gas-phase reaction HCOOH → COOH + H
functional: a collision-limit estimate on PBE0-D3(BJ) with Lindemann falloff
remark: not checked against measurements
log10 of an upper bound on the rate constant in s⁻¹ at 300 °C, in 100 Pa of N₂: -22.5

gas-phase reaction Ir(acac)(CO)2 → Ir(CO)2 + acac, acac: acetylacetonate
functional: a collision-limit estimate on CCSD(T)//PBE0-D3(BJ) with Lindemann falloff
remark: not checked against measurements; spin-orbit coupling is treated only roughly
log10 of an upper bound on the rate constant in s⁻¹ at 300 °C, in 100 Pa of N₂: -19.4

gas-phase reaction cyclo[CH(SiI3)CHCHCHCH] → cyclo[CH(SiI2)CHCHCHCH] + I
functional: a collision-limit estimate on CCSD(T)//PBE0-D3(BJ) with Lindemann falloff
remark: not checked against measurements
log10 of an upper bound on the rate constant in s⁻¹ at 300 °C, in 100 Pa of N₂: -9.2

the gas-phase reaction CHCF → CHC + F
functional: a collision-limit estimate on ωB97M(2)//PBE0-D3(BJ) with Lindemann falloff
remark: not checked against measurements
log10 of an upper bound on the rate constant in s⁻¹ at 300 °C, in 100 Pa of N₂: -36.0

gas-phase reaction CF2CO → CF2 + CO
functional: a collision-limit estimate on ωB97M(2)//PBE0-D3(BJ) with Lindemann falloff
remark: not checked against measurements
log10 of an upper bound on the rate constant in s⁻¹ at 300 °C, in 100 Pa of N₂: 6.9

the gas-phase reaction NbI5 → NbI4 + I
functional: a collision-limit estimate on PBE0-D3(BJ) with Lindemann falloff
remark: not checked against measurements
log10 of an upper bound on the rate constant in s⁻¹ at 300 °C, in 100 Pa of N₂: 2.7

gas-phase reaction CH3C(NH)NH2 → NH2CNH + CH3
functional: a collision-limit estimate on PBE0-D3(BJ) with Lindemann falloff
remark: not checked against measurements
log10 of an upper bound on the rate constant in s⁻¹ at 300 °C, in 100 Pa of N₂: -14.7

gas-phase reaction W((CH3)3CN)2(N(CH3)2)2 → W((CH3)3CN)(N(CH3)2)2 + (CH3)3CN
functional: a collision-limit estimate on PBE0-D3(BJ) with Lindemann falloff
remark: not checked against measurements; a species has a lower, rearranged form; the products need a change of spin
log10 of an upper bound on the rate constant in s⁻¹ at 300 °C, in 100 Pa of N₂: -26.6

gas-phase reaction Al(CH3CH(CH2)CH3)2Cl → Al(CH3CH(CH2)CH3)(CH3CHCH2)Cl + CH3
functional: a collision-limit estimate on ωB97M(2)//PBE0-D3(BJ) with Lindemann falloff
remark: not checked against measurements
log10 of an upper bound on the rate constant in s⁻¹ at 300 °C, in 100 Pa of N₂: -11.2

gas-phase reaction WO2F2 → WO2F + F
functional: a collision-limit estimate on ωB97M-V//PBE0-D3(BJ) with Lindemann falloff
remark: not checked against measurements
log10 of an upper bound on the rate constant in s⁻¹ at 300 °C, in 100 Pa of N₂: -35.4

gas-phase reaction SiH3OC(CF3)(CHC(CF3)(O)) → SiH3OC(CF3)(CHCO) + CF3
functional: a collision-limit estimate on CCSD(T)//PBE0-D3(BJ) with Lindemann falloff
remark: not checked against measurements
log10 of an upper bound on the rate constant in s⁻¹ at 300 °C, in 100 Pa of N₂: -11.2

gas-phase reaction CFCOH → CFCO + H
functional: a collision-limit estimate on PBE0-D3(BJ) with Lindemann falloff
remark: not checked against measurements
log10 of an upper bound on the rate constant in s⁻¹ at 300 °C, in 100 Pa of N₂: -10.1